Simulation summary

* α-cristobalite SiO2(101) with 4.9 single silanols per nm², C atom (in C12H31AlN3; bonded to 2 H, N and C; C-N 1.45 Å, C-C 1.53 Å; one of 4 alike) of reacted Al(NEt2)3 (turned into C12H31AlN3 (with H from the slab, on O)), coverage 0.61 per nm²: r²SCAN ΔSCF on r²SCAN+rVV10 geometries (remark: not checked against measurements; other products may be lower) core-level C 1s binding-energy shift (relative to C bonded to 2 H, N and C in gaseous Al(NEt2)3) 0.07 eV, initial-state part of the C 1s shift (relative to C bonded to 2 H, N and C in gaseous Al(NEt2)3) 0.59 eV
* hydroxylated monoclinic ZrO2(-111), with 4.5 bridging OH per nm², C atom (in C6H18N3Zr; bonded to 3 H and N; one of 6 alike) of the adsorbed product of the step O-H* + Zr(NMe2)4 → O-Zr(NMe2)3* + HNMe2, coverage 0.75 per nm²: HSE06 ΔSCF on r²SCAN+rVV10 geometries (remark: not checked against measurements; the product may have lower forms) core-electron binding-energy shift, C 1s, relative to C bonded to 3 H and N in Zr(NMe2)4 gas, averaged over 8 such sites -0.79 eV
* hydroxyl-covered (0001) face of alpha-Al₂O₃ bearing 15.3 bridged OH groups per square nanometre, C atom (bonded to 3 H and C; one of 8 alike) of intact adsorbed Ti(OiPr)4, coverage 0.73 per nm²: PBEsol ΔSCF on r²SCAN+rVV10 geometries (remark: not checked against measurements) core-level C 1s binding-energy shift (relative to C bonded to 3 H and C in gaseous Ti(OiPr)4) -0.76 eV
* bare (101̄0) face of beta-Si₃N₄, C atom (bonded to H and 2 C; one of 5 alike) of intact adsorbed aniline, coverage 0.76 per nm²: r²SCAN ΔSCF on r²SCAN+rVV10 geometries (remark: not checked against measurements; at best metastable, as a reacted form is lower; a bond of the surface opens; less sure, as electrons probably drifted into a level that the hole pulls down) C 1s XPS chemical shift vs. C bonded to H and 2 C in gaseous aniline, mean of 5 such atoms 1.54 eV, final-state (screening) part of the C 1s shift (relative to C bonded to H and 2 C in gaseous aniline, a mean over 5 such atoms) -1.23 eV